Calculated properties

crystal & space group & case & method & remark & result \\
\hline
Sc$_4$RhNi$_2$Zn & R$\bar{3}$m & substitutional Ga impurity at the Zn site, 1 in every 4 substituted & HSE06 & - & DOS near E$_F$ (about ±0.4 eV) 0.466 states/eV per atom \\
Sc4IrNiCu2 & R-3m & neutral Ir vacancy, 32-atom cell & optB88-vdW & - & DOS near E$_F$ (about ±0.4 eV) 0.752 states/eV per atom \\
Ta$_2$Zn$_3$Al$_3$ & Pmmm & neutral Al-on-Ta antisite, supercell of 32 atoms & HSE06 & - & DOS near E$_F$ (about ±0.4 eV) 0.251 states/eV per atom \\
V10Co & C2/m & - & OFR2 & - & DOS near E$_F$ (about ±0.4 eV) 1.278 states/eV per atom \\
tetramanganese nitride & Pm$\bar{3}$m & substitutional Bi impurity at the Mn site (12-fold site), dopant: Bi, 3.12% & r²SCAN & - & DOS near E$_F$ (about ±0.4 eV) 0.810 states/eV per atom; spin polarization near the Fermi level 19.39 %; total magnetization of the cell 83.94 μB; max. atomic spin moment m$_s$ 3.626 μB \\
Ta6Nb2CN3 & P2/m & Mo substituting for Nb, 1 in 4 & HSE06 & - & DOS near E$_F$ (about ±0.4 eV) 0.317 states/eV per atom \\
Mg$_3$In & P6$_3$/mmc & - & HISS & - & DOS near E$_F$ (about ±0.4 eV) 0.368 states/eV per atom \\
Nb$_2$Pd$_9$Sb & P4/mmm & neutral C at an interstitial site, supercell of 24 atoms & r2SCAN+SOC & - & DOS near E$_F$ (about ±0.4 eV) 0.590 states/eV per atom \\
Mo$_2$Ga$_2$C & P6$_3$/mmc & - & r2SCAN+SOC & - & DOS near E$_F$ (about ±0.4 eV) 0.396 states/eV per atom \\
Ta$_5$W$_2$VC$_8$ & Cm & neutral vacancy on the Ta sublattice (site 1 of 5), supercell of 48 atoms & HSE06 & - & DOS near E$_F$ (about ±0.4 eV) 0.250 states/eV per atom \\
Sc$_6$RuTe$_2$ & P31m & substitutional Mo impurity at the Sc site (11-fold site), 1 in every 18 substituted & HSE06 & doubtful: the cells may differ in a second way, such as a distortion that only some of them made, so their differences needn't come from the stated change & DOS near E$_F$ (about ±0.4 eV) 0.535 states/eV per atom \\
L12 Ni$_3$Ge & Pm$\bar{3}$m & substitutional Pb impurity at the Ge site, 1 in every 8 substituted & LAK & - & DOS near E$_F$ (about ±0.4 eV) 0.677 states/eV per atom \\
SrCuP & P-6m2 & neutral Cu-on-P antisite, 24-atom cell & HSE12s & - & DOS near E$_F$ (about ±0.4 eV) 0.281 states/eV per atom \\
Zr$_6$AuSn & Pm$\bar{3}$ & substitutional Bi impurity at the Sn site, 1 in every 4 substituted & HSE06 & - & DOS near E$_F$ (about ±0.4 eV) 0.602 states/eV per atom \\
CuAu2Te4 & C2/m & - & PBEsol & - & DOS near E$_F$ (about ±0.4 eV) 0.500 states/eV per atom \\
WAl$_5$ & P6$_3$22 & substitutional La impurity at the W site, dopant: La, 25% & HISS+SOC & - & DOS near E$_F$ (about ±0.4 eV) 0.227 states/eV per atom \\
Zr$_4$FeCo & I422 & substitutional Mo impurity at the Zr site, 1 in every 16 substituted & SOGGA & - & DOS near E$_F$ (about ±0.4 eV) 1.132 states/eV per atom \\
Ca$_2$Pt$_3$AgGe$_4$ & P$\bar{4}$m2 & neutral vacancy on the Pt sublattice (4-fold site), supercell of 30 atoms & r²SCAN & - & DOS near E$_F$ (about ±0.4 eV) 0.424 states/eV per atom \\
Ca$_2$Ir$_4$Ga$_3$Sn & P$\bar{4}$m2 & neutral Sn-on-Ir antisite (site 2 of 3), supercell of 30 atoms & HSE06 & - & DOS near E$_F$ (about ±0.4 eV) 0.335 states/eV per atom \\
CoNi2Ga6 & P-3m1 & Fe substituting for Ni, 1 in 8 & PBEsol & - & DOS near E$_F$ (about ±0.4 eV) 0.525 states/eV per atom; spin polarization near the Fermi level -2.50 %; max. atomic spin moment m$_s$ 1.170 μB \\
Ba2IrAgC & P4/mmm & neutral Ir-on-Ag antisite, 30-atom cell & PBEsol & - & DOS near E$_F$ (about ±0.4 eV) 0.393 states/eV per atom \\
In2Ga6N7Sb & Pm & neutral In interstitial, 32-atom cell & r²SCAN & - & DOS near E$_F$ (about ±0.4 eV) 0.085 states/eV per atom \\
LuFe4B & P6/mmm & neutral Lu vacancy (20-fold site), 36-atom cell & r²SCAN & - & DOS near E$_F$ (about ±0.4 eV) 0.576 states/eV per atom; spin polarization near the Fermi level -42.95 %; total magnetization of the cell 50.94 μB; max. atomic spin moment m$_s$ 2.847 μB \\
Ca$_2$MnNi$_3$As$_4$ & C222 & substitutional La impurity at the Ca site, 1 in every 6 substituted & r²SCAN & - & DOS near E$_F$ (about ±0.4 eV) 0.394 states/eV per atom; spin polarization near the Fermi level 9.91 %; total magnetization of the cell 11.7 μB; max. atomic spin moment m$_s$ 3.885 μB \\